Simulation summary

monoclinic HfO2 [P21/c], S on O's site next to Ta on Hf's site by HSE (remark: S_O–Ta_Hf(+5) may not be converged; the host may rearrange around S_O–Ta_Hf(+5); a level of S_O–Ta_Hf may be missing) → transition level above valence band (+5/+3) 1.30 eV, transition level below conduction band (+5/+3) 4.38 eV